Computed values

Compound  Space group  Functional  High-frequency dielectric constant ε_∞  Index of refraction  Optical birefringence  sub-gap reflectivity R  Electronic polarizability [Å³ per formula unit]
RbSm(CO3)2  C2/c  HSE06  2.62  1.62  0.104  0.056  11.8